- RaB2SnO6 (R-3), neutral Ra vacancy, 40-atom cell, from the pure elements: r²SCAN (remark: doubtful: the cell's symmetry or starting geometry may have kept it from a lower structure) energy of formation 11.2 eV
- CaLa<sub>2</sub>CoO<sub>6</sub> (calcium lanthanum cobalt oxide) (R-3, #148), v<sub>La</sub><sup>0</sup>, cell size N<sub>atoms</sub> = 30: PBEsol DOS within ~0.4 eV of E<sub>F</sub> 0.443 states/eV per atom, DOS spin polarization near E<sub>F</sub> -90.28 %, net magnetic moment of the simulation cell (spin only) 6 μB, largest local spin magnetic moment μ<sub>spin</sub> 1.331 μB